CH3C(CH2)(CH3)N(ads) → CH3C(CH2)CH3(ads) + N(ads) on the Mo(110) surface by RPBE//rev-vdW-DF2 (remark: not checked against measurements) -> reaction energy for separately adsorbed reactants and products -0.37 eV
CH2C(C)CH2(ads) → CH2C(C)CH(ads) + H(ads) on the Ru(10-15) surface by r2SCAN+rVV10//rev-vdW-DF2 (remark: not checked against measurements) -> reaction energy for separately adsorbed reactants and products 0.55 eV
adsorbed W(CH3)2 + adsorbed H → adsorbed W(CH3) + adsorbed CH4 on Si-terminated tetragonal WSi2(112) by optB88-vdW//rev-vdW-DF2 (remark: this method puts whole depositions too far uphill) -> reaction energy for separately adsorbed reactants and products 0.22 eV
CNH2(ads) → CNH(ads) + H(ads) on the Rh(111) surface by r2SCAN+rVV10//rev-vdW-DF2 (remark: not checked against measurements; the slab's lower magnetic state isn't used) -> reaction energy for separately adsorbed reactants and products 0.35 eV